Formula & Theory & Remark & Inverse interface capacitance with frozen ions [m²/F] & Added equivalent oxide thickness with frozen ions [Å] \\
\hline
Pca21 ZrO2(210) on Fm-3m Al(111) & r2SCAN+rVV10 & an idealized interface; this method failed its lab check & 0.4 & 0.1 \\
NiSi2(111) with a hexagonal Si3N4(0001) overlayer & r2SCAN+rVV10 & an idealized interface; this method failed its lab check & 0.8 & 0.3 \\
4H-SiC(11-20) with an a-SiO2 overlayer, slab 3 of 3 & r2SCAN+rVV10 & an idealized interface; not checked against measurements & 6.2 & 2.2 \\
VN(100) with a CaZrO3(010) overlayer & r2SCAN+rVV10 & an idealized interface; this method failed its lab check & 0.5 & 0.2 \\
SrRuO3(100) with a BaF2(110) overlayer & r2SCAN+rVV10 & an idealized interface; this method failed its lab check & 7.0 & 2.4 \\
Ta(110) with a trigonal Si3N4(10-10) overlayer & r2SCAN+rVV10 & an idealized interface; this method failed its lab check & -1.1 & -0.4 \\
1L MoS2 with a Ca(OH)2(0001) overlayer & r2SCAN+rVV10 & an idealized interface; this method failed its lab check & 9.5 & 3.3 \\
WSi2(110) with a LaOF(101) overlayer & r2SCAN+rVV10 & an idealized interface; this method failed its lab check & -1.5 & -0.5 \\